DFT results

Calculations on a PbCdSSe(11-20) slab (No. 160) (slab thickness = 6.1 Å) with DFT (PBEsol) yield an electron affinity (EA) of 3.19 eV.
Calculations on a SrCdSnH2(11-20) slab (No. 156) (slab thickness = 7.1 Å) with RPBE yield an electron affinity (EA) of 3.18 eV.
With DFT (PBEsol), we obtain for the (100) surface of rutile SnO2 (P42/mnm) (4.8 Å film) an electron affinity (EA) of 6.25 eV. As measured, SnO2 (P42/mnm) has an electron affinity of 4.8 eV.
Calculations on the (10-11) surface of T2-MgAl2C2 (P-3m1) (7.9 Å film) with PBEsol+D3 yield an electron affinity (EA) of 2.14 eV.
Calculations on a BaCaF4(11-20) slab (No. 166) (slab thickness = 6.3 Å) with DFT (PBE) yield an electron affinity (EA) of 0.99 eV.
Calculations on a sheet of GeSb2Te4 (R3m) (2 layers) with DFT (r2SCAN) (remark: doubtful) yield an electron affinity (EA) of 4.14 eV.
Calculations on the (010) surface plane of NaNO2 (sodium nitrite) (No. 44) (slab thickness = 5.4 Å) with DFT (PBEsol) yield an electron affinity (EA) of 3.81 eV.
Calculations on the (100) surface of Sr2MgWO6 (I4/m) (11.1 Å film) with DFT-LDA yield an electron affinity (EA) of 3.71 eV.